{"compound": "N7Sc4Y3", "space_group": "I4mm, #107", "method": "hybrid DFT (HSE06)", "formation energy [eV/atom]": -1.91}